Computed values

Task: estimate the LAK result for TaSiAs [P4/nmm] (r2SCAN structure).
Answer: mean Fermi velocity 4.92 ×10⁵ m/s

Task: estimate the r²SCAN result for an arsenic–aluminum divacancy (Vac(As)–Vac(Al)) in zinc-blende aluminum arsenide [F-43m] (ground-state structure at each charge state q) (remark: not checked against measurements).
Answer: lowest principal value of the elastic dipole (positive if it expands the crystal) (charge -2, Fermi level at the valence band top) -13.8 eV, middle principal value of the elastic dipole (positive if it expands the crystal) (charge -2, Fermi level at the valence band top) -13.8 eV and highest principal value of the elastic dipole (positive if it expands the crystal) (charge -2, Fermi level at the valence band top) -8.7 eV

Q: What does rev-vdW-DF2//r2SCAN+rVV10 give for the reaction Mo(PhEt)2 → C16H19Mo* + H* (by C-H scission; Mo(PhEt)2 = bis(ethylbenzene)molybdenum) at a full inhibitor layer of (dimethylamino)trimethylsilane (bound by SiMe3(NMe2) → SiC5H14N* + ½ H2; 2.0 per nm²) on bare Mo(110) surface (1.54 nm² periodic slab model) (remark: not checked against measurements; a structure isn't fully relaxed; an unconfirmed saddle)?
A: The transition-state energy (relative to the separated reactants) is 0.72 eV and the shift of the transition-state energy by the inhibitor (inhibited less uninhibited surface, each at its best site) is 3.81 eV.

Q: What does ωB97M-V//ωB97X-D3(BJ) give for the reaction of AlCl3 with HI to form AlCl2I and HCl in the gas phase?
A: The reaction enthalpy at 298 K is 13.5 kJ/mol, the Gibbs energy of reaction at 100 °C and 1 bar is 10.6 kJ/mol, the Gibbs energy of reaction at 200 °C and 1 bar is 10.0 kJ/mol, the Gibbs energy of reaction at 300 °C and 1 bar is 9.3 kJ/mol and the Gibbs energy of reaction at 400 °C and 1 bar is 8.7 kJ/mol.